Simulation summary

* O vacancy near the SiO2/4H-SiC(11-20) interface, 3.9 Å into the amorphous SiO2 from interface 1, at a site bonded to 2 Si: HSE06 (remark: one site in one model; a metastable level; not converged with the cell's size; this method missed its lab check) E_t − E_v (+2/+1), 4H-SiC 0.64 eV, depth of the +2/+1 charge transition level below the conduction band edge of 4H-SiC 2.49 eV, (+2/+1) charge transition level above the VBM of amorphous SiO2 2.97 eV, separation between the amorphous SiO2 conduction-band edge and the +2/+1 trap level, E_C − E_t 4.51 eV
* monoclinic HfO2 [P21/c], Cd on Hf's site, net spin 1 μB at charge +1 and 0 μB at charge 0: r²SCAN (remark: the same atoms are lower as another defect; from an extrapolated curve; such values missed their lab check) Franck–Condon shift d_FC in charge state +1, from the geometry of charge state 0 0.60 eV, Huang–Rhys factor in charge state +1, starting from the geometry of charge state 0 16
* clean Si0.25Ge0.75(001)-2×1, band of the umbrella of SiH3 bonded to Si (one mode per cell) at the reacting site after the step SiH4(g) → SiH3* + H* (at the two atoms of one dimer (bare Si and bare Si)), 2.5 nm² cell: rev-vdW-DF2 (remark: the product may have lower forms) ω_harm 830 cm^-1
* amorphous In2O3 (a-In2O3), In atom (bonded to 5 O at 2.09 to 2.19 Å), defect-free, quenched sample 2: LAK on r²SCAN geometries (remark: such values missed their lab check, which had only other elements; a learned potential made the glass; the sign means little, as η is near 1) nuclear quadrupole interaction constant C_Q(¹¹⁵In) -145 MHz